* Sr2HfPbO6 [Fm-3m]: PBEsol electron effective mass m* 0.32 m_e
* Pb2Zr2Ni3O8 [I4/mmm]: MACE-MPA-0 (machine-learned potential) (remark: doubtful: it relaxed to a cell whose proportions differ from the given one's by over 8%) minimum optical phonon frequency ω_min at the Γ point (imaginary modes negative) -162.2 1/cm